Calculated properties

YLaRbKTe4 (space group P2/m) by r2SCAN => ΔHf -1.7 eV atom⁻¹